Calculations on anatase HfO2 with DFT-r2SCAN (remark: doubtful: it includes the strain energy of another functional's geometry) yield a relative energy E_rel (reference: P21/c structure) of 32.66 meV/atom.
With DFT-PBE, we obtain for ZrS2 in Pca21 (remark: doubtful: it includes the strain energy of another functional's geometry) a relative energy E_rel (reference: P21/c structure) of 41.80 meV/atom.